{"compound": "a Si vacancy with 3 N in place of 3 C beside it near the interface of nitrided SiO2 on the polar faces of 4H-SiC", "system": "3.2 Å into the 4H-SiC from interface 1, the Si face, (0001), of 4H-SiC against nitrided SiO2", "method": "HSE06", "remark": "one site in one model", "total spin magnetization in charge state -1 [Bohr magnetons]": 0.00}